First-principles data

Li$_3$CuCl$_4$ (space group R3m) by WC (remark: doubtful: it includes the strain energy of another functional's geometry) → formation energy -1.5 eV/atom
Au$_2$InBi (space group Pmmm) by DFT-LDA → formation energy -0.1 eV/atom
C$_{14}$H$_{12}$N$_2$Se$_4$ (space group P$\bar{1}$) by r2SCAN meta-GGA (remark: doubtful: it includes the strain energy of another functional's geometry) → formation energy 0.0 eV/atom
In3TiCu2O6 (space group C2/m) by MACE-MPA-0 (machine-learned potential) → formation energy -1.4 eV/atom
V$_3$Fe$_2$ (space group C2/m) by HSE06 hybrid DFT → formation energy 0.4 eV/atom
NbCr$_6$Ge$_6$ (space group P6/mmm) by PET-OMat-S (machine-learned potential) → formation energy -0.1 eV/atom
Re$_2$GaC (space group C2/m) by DFT-LDA (remark: doubtful: it includes the strain energy of another functional's geometry) → formation energy 0.3 eV/atom
HgHfN$_2$ (space group P3m1) by vdW-DF-C09 → formation energy -1.0 eV/atom
ZrIr$_3$Ge$_2$Si$_2$ (space group Pm) by DFT (PBEsol) → formation energy -0.4 eV/atom
Rb$_2$LiBiF$_6$ (space group Fm$\bar{3}$m) by HSE06 hybrid DFT → formation energy -2.7 eV/atom
MgZrPdHg (space group F$\bar{4}$3m) by HSE06 hybrid DFT → formation energy -0.5 eV/atom
CsCd$_4$Bi$_3$ (space group P4/mmm) by MACE-MPA-0 (machine-learned potential) → formation energy -0.1 eV/atom
Na$_{2}$Te$_{4}$TiZn (space group I-4, No. 82) by PET-OMat-S (machine-learned potential) → formation energy -0.7 eV/atom
Pd$_2$AuSn (space group P4/mmm) by RPA@r2SCAN (remark: doubtful: it includes the strain energy of another functional's geometry) → formation energy -0.4 eV/atom
Ti3Al (space group Pm-3n) by PET-MAD-S 1.6 (machine-learned potential) → formation energy -0.2 eV/atom; vs measured: Ti3Al (P63/mmc): formation enthalpy = -100.4 kJ/mol (300 K)
CuAl2-type Mo$_2$B by DFT (PBEsol) → formation energy -0.4 eV/atom; vs measured: formation enthalpy = -25.5 kcal/mol (298 K)